First-principles data

diamond cubic Si (Fd-3m), Zn on Si's site next to interstitial F, charge -1 by r²SCAN (remark: such values missed their lab check; one k-point can split like atoms by about 0.3 eV; the frozen core may make Si's shifts 10 to 20% too large) → initial-state Si 2p core-level shift (CLS, binding-energy scale) from pristine bulk for one atom in the shell 3.8 Å from the defect center, higher in value of the shell's 2 site classes -0.22 eV, ΔE_B(Si 2p) w.r.t. perfect bulk (initial-state approx., 1 atom, 4.0 Å from defect center) -0.35 eV, Si 2p binding-energy shift from the defect-free crystal in the initial-state approximation (average of 2 atoms 4.1 Å from the defect center) -0.42 eV, ΔE_B(Si 2p) w.r.t. perfect bulk (initial-state approx., 1 atom, 4.2 Å from defect center) -0.39 eV, Si 2p binding-energy shift from the defect-free crystal in the initial-state approximation (average of 2 atoms 4.3 Å from the defect center) -0.15 eV